Calculated properties

Calculations on a W substitutional in Nb (niobium) (Im-3m) with PBEsol (remark: this method makes the host too soft in shear; a doubtful electronic state; this method missed its lab check) yield a slope of the formation energy with tensile biaxial strain in the (110) plane of 12 meV/% and a slope of the formation energy with tensile strain under uniaxial stress along [100] of 8 meV/%.